At the HSE06 hybrid DFT level, an O atom (bonded to 1 H at 0.97 Å and 2 Al at 1.85 to 2.05 Å; bonded to the added H; 3.9 Å into the amorphous Al2O3 from the interface at the N face (000-1) of GaN) at interstitial H (charge +1; 3.5 Å into the amorphous Al2O3 from the interface at the N face (000-1) of GaN) in a stack of GaN(0001)–Al2O3 interface structure (remark: one small model of the interface; the glass has partly ordered; includes a wider rearrangement of the stack) shows an intrinsic-atomic-orbital (IAO) charge of O (ground state) of -0.77 e. According to HSE06 hybrid DFT, an O atom (bonded to 1 Si at 1.71 Å and 2 Hf at 2.10 to 2.12 Å; 2.1 Å from the defect's centre; 0.5 Å into the monoclinic HfO2 from the interface) at an O vacancy (charge +2; 2.6 Å into the monoclinic HfO2 from the interface) in a stack of monoclinic HfO2(001)/amorphous SiO2 stack (remark: one small model of the interface) has an intrinsic-atomic-orbital (IAO) charge of O (ground state) of -0.84 e. According to HSE06 hybrid DFT, an O atom (bonded to 2 Ga at 1.92 to 2.06 Å, 1 Zn at 1.98 Å and 1 In at 2.22 Å; 5.9 Å into the amorphous InGaZnO4 from the interface) in a stack of a-SiO2/a-InGaZnO4 stack (model 2) (remark: one small model of the interface) has an intrinsic-atomic-orbital (IAO) charge of O (ground state) of -0.89 e. According to HSE06 hybrid DFT, an O atom (bonded to 4 Hf at 2.11 to 2.24 Å; 3.3 Å into the amorphous HfO2 from the interface) in a stack of HfO2 on the In-terminated (001) face of InAs (remark: one small model of the interface) has an intrinsic-atomic-orbital (IAO) charge of O (ground state) of -0.78 e. According to HSE06 hybrid DFT, an O atom (bonded to 1 H at 0.98 Å, 1 Zn at 1.99 Å and 1 In at 2.15 Å; bonded to the added H; 1.5 Å into the amorphous In3GaZn2O8 from the interface) at an O vacancy with added 2 H (charge +4; 2.0 Å into the amorphous In3GaZn2O8 from the interface) in a stack of a-Al2O3/a-In3GaZn2O8 stack (remark: one small model of the interface; includes a wider rearrangement of the stack; the passivant doesn't stay bonded at the defect) has an intrinsic-atomic-orbital (IAO) charge of O (ground state) of -0.87 e. At the HSE06 hybrid DFT level, an O atom (bonded to 2 Si at 1.64 to 1.67 Å and 1 Hf at 2.21 Å; 0.5 Å into the amorphous SiO2 from the SiO2/HfO2 interface nearest the channel's upper face) in a stack of HfO2/SiO2 (IL)/Si(110) (remark: one small model of the interface) shows an intrinsic-atomic-orbital (IAO) charge of O (ground state) of -0.86 e. According to HSE06 hybrid DFT, an O atom (bonded to 1 Si at 1.62 Å and 1 Al at 1.75 Å with an angle of 125°; 0.9 Å into the amorphous SiO2 from the interface at the metal face (0001) of Al0.25Ga0.75N) in a stack of SiO2 on the polar faces of Al0.25Ga0.75N (remark: one small model of the interface) has an intrinsic-atomic-orbital (IAO) charge of O (ground state) of -0.93 e. At the HSE06 hybrid DFT level, an O atom (bonded to 1 Al at 1.84 Å and 2 In at 2.09 to 2.17 Å; 1.9 Å into the amorphous InGa3Zn2O8 from the interface) in a stack of a-Al2O3/a-InGa3Zn2O8 stack (remark: one small model of the interface) shows an intrinsic-atomic-orbital (IAO) charge of O (ground state) of -0.86 e. At the HSE06 hybrid DFT level, an O atom (bonded to 2 Si at 1.59 Å with an angle of 163°; 3.6 Å from the defect's centre; 3.9 Å into the amorphous SiO2 from the interface) at an O vacancy (charge 0; 2.5 Å into the amorphous SiO2 from the interface) in a stack of SiO2 on Si(001) (model 2) (remark: one small model of the interface) shows an intrinsic-atomic-orbital (IAO) charge of O (ground state) of -0.94 e. At the HSE06 hybrid DFT level, an O atom (bonded to 1 Si at 1.64 Å and 1 Hf at 1.96 Å with an angle of 128°; 2.0 Å into the amorphous SiO2 from the SiO2/HfO2 interface nearest the channel's upper face) in a stack of HfO2/SiO2 on Si0.75Ge0.25(001) strained to Si (remark: one small model of the interface; the alloy is an ordered stand-in) shows an intrinsic-atomic-orbital (IAO) charge of O (ground state) of -0.84 e. At the HSE06 hybrid DFT level, an O atom (bonded to 3 Al at 1.80 to 1.87 Å; 2.7 Å from the defect's centre; 4.6 Å into the amorphous Al2O3 from the interface) at an O vacancy (charge +2; 4.4 Å into the amorphous Al2O3 from the interface) in a stack of a-Al2O3/a-SiO2 stack (remark: one small model of the interface; includes a wider rearrangement of the stack) shows an intrinsic-atomic-orbital (IAO) charge of O (ground state) of -0.88 e. At the HSE06 hybrid DFT level, an O atom (bonded to 4 Zr at 2.05 to 2.57 Å; 4.8 Å into the amorphous ZrO2 from the interface) in a stack of a-ZrO2/a-SiO2 stack (remark: one small model of the interface) shows an intrinsic-atomic-orbital (IAO) charge of O (ground state) of -0.77 e.